Simulation summary

With GGA-PBE, we obtain for CrFe5N2 (C2) a magnetic moment of 1.12 Bohr magnetons per atom. Calculations on LiMnFeO₃ (C222₁, no. 20) with HSE06 hybrid DFT yield a magnetic moment of 0.00 Bohr magnetons per atom.